ZrN in R-3m was studied in r²SCAN, where its enthalpy of formation equals -1.92 eV/atom. Experiment gives ZrN (Fm-3m) a formation enthalpy of -87 kcal/mol (298 K).
Mn4Ir7Ge6 in Im-3m was studied in GGA-PBEsol, where its average volume per atom equals 14.8 Å³/atom.
A nitrogen-on-oxygen substitution in Ag2Au3Sc5O10 in Cmcm was studied in the study of a defect (r²SCAN, against HSE06's band edges, with one trapped carrier's self-interaction removed), where its defect formation energy at mid-gap under the most favorable growth conditions equals 4.24 eV.
Within r²SCAN+U, Al3VO6 in P-1 is found to have a maximum atomic magnetic moment μ_max of 1.49 μ_B, a saturation magnetization of 0.00 T and an energy of the lowest non-ferromagnetic order relative to the ferromagnetic state of -46 meV per magnetic atom.
CsLaTh2O6(010) surface in P2_1/m was studied in HSE06, as a correction to r²SCAN, where its E_vac − E_VBM (HSE06) equals 4.09 eV and its EA (HSE06) equals -0.37 eV.
BaSi2O2N2 in Pbcn was studied in r²SCAN, where its magnetic moment equals 0.00 Bohr magnetons per atom.
Within r²SCAN, the (10-11) surface of Mo3Te3I in R-3 is found to have a surface formation energy of 0.20 J m-2.
Within r²SCAN, Pb2MgNb2O10 in P2_1 is found to have a theoretical bandgap of 0.96 eV.
FeB-type YPt(001) surface was studied in GGA-PBEsol, where its work function equals 3.28 eV.
Within r²SCAN, Ni3Sb in Cmcm is found to have a mass density of 9.59 g/cc, a decomposition energy (negative if stable) of 48 meV per atom, an E_coh of 4.21 eV/atom and a total DOS at the Fermi energy of 0.60 per eV per atom.
Within r²SCAN, Ti6N5(10-12) surface in P6_3/mcm is found to have a work function of 3.30 eV.
Interstitial H in TaMo4ReS12 in P-6 was studied in the study of a defect (r²SCAN+rVV10, against HSE06's band edges), where its defect formation energy at mid-gap under the most favorable growth conditions equals 1.71 eV.
The (10-11) surface of Ti3Mo2SiC4 in P63/mmc was studied in r²SCAN, where its surface formation energy equals 2.28 J m-2.
Within r²SCAN, the hydrogen interstitial in TaAlB4 in P6/mmm (remark: in a cell of 18 atoms) is found to have an E_b of one added H atom of -1.94 eV and a V(host + one H atom) − V(host) of 3.9 Å³.
Within r²SCAN, Ru3Zn in P2_1/m is found to have an average volume per atom of 13.6 Å³/atom.
Li17MnN6 in Immm was studied in r²SCAN, where its enthalpy of formation equals -0.45 eV/atom.
Pt9ZnAl17 in I-4m2 was studied in r²SCAN, where its enthalpy of formation equals -0.93 eV/atom.
Within r²SCAN+U, La12Mo11O36 in P1 is found to have an average volume per atom of 13.3 Å³/atom.
CuZnBeGaS4(021) surface in P222_1 was studied in r²SCAN+rVV10 (remark: may be polar), where its surface formation energy equals 0.84 J m-2.
Li7AgCo8C32O32(201) surface in Cm (nonmagnetic calculation) was studied in r²SCAN (remark: perhaps lowered by a distortion), where its surface formation energy equals 0.16 J m-2.
Mo3RhPt2 in Pmma was studied in GGA-PBEsol, where its enthalpy of formation equals -0.34 eV/atom.
Within r²SCAN, Hg8Cd7PdO16(-122) surface in P-1 is found to have a surface formation energy of 0.50 J m-2.
Ti4Ta7WRe3Al(331) surface in Fm-3m was studied in GGA-PBEsol, where its surface formation energy equals 2.76 J m-2.
Within r²SCAN+U, scaled to measurement, farringtonite Mg3(PO4)2 is found to have a Mn²⁺ luminescence energy from r2SCAN+U of 1.97 eV.